Simulation summary

Formula & Symmetry & Method & Remark & Formation energy [eV/atom] \\
\hline
Y6C2N & C2/m & N12 & doubtful: it includes the strain energy of another functional's geometry & -0.48 \\
Ga7P2As3Sb2 & R3m & DFT (LDA) & doubtful: it includes the strain energy of another functional's geometry & -0.24 \\